crystal & system & method & clamped-ion piezoelectric constant e33 [C/m²] & internal-strain part of the piezoelectric constant e33 [C/m²] & clamped-ion elastic constant C33 [GPa] \\
\hline
w-ZnO with 2.08% Ce and 2.08% compensating vacancies on the cation sublattice & stress-free, one quasi-random Zn46CeO48 cell, single domain & r²SCAN+rVV10 & -0.69 & 2.10 & 313 \\